Simulation summary

Formula  System  Method  Remark  Thermochemical reaction threshold ΔE(0 K) [eV]
electron-impact fragmentation of Mo(C4H6)(CO)3 gas into the anion Mo(C4H6)(CO)2⁻ and the cation CO⁺  ligand: butadiene  r2SCAN-D4//ωB97X-D3(BJ)  not checked against measurements  14.44